Calculated properties

[BEEF-vdW on rescaled rev-vdW-DF2 geometries] B outdiffusion at Ru(10-15) (stepped surface), B areal density 1.0 nm⁻², from the energetically preferred site 2.15–4.3 Å below the surface to that in the top 2.15 Å (remark: not checked against measurements; not the effective barrier, as the route passes a lower minimum that would trap the atom): transition-state energy relative to the initial state, excluding zero-point energy = 1.53 eV